formula, case, method, remark, "E_b (positive if bound) vs. interstitial F 6.1 Å into amorphous InGaZn4O7, E_F at the valence band maximum of amorphous InGaZn4O7 [eV]", "binding energy (positive if bound) relative to interstitial F 6.1 Å into the amorphous InGaZn4O7, Fermi level at mid-gap of amorphous InGaZn4O7 [eV]", "E_b(F) referenced to F interstitial 6.1 Å inside a-InGaZn4O7, bound > 0, E_F = E_C of a-InGaZn4O7 [eV]"
"near-interfacial V_O defect with one F atom added, a-HfO2 on a-InGaZn4O7", "d_int = 2.7 Å (in a-InGaZn4O7, from interface #1)", r2SCAN, one site in one model; includes a wider rearrangement of the stack; a lower structure may be missing; not checked against measurements, 1.08, 1.08, 1.08